Calculated properties

## K2TeS3 (P21/c)
r²SCAN+rVV10 results
CBM effective mass: 0.88 m0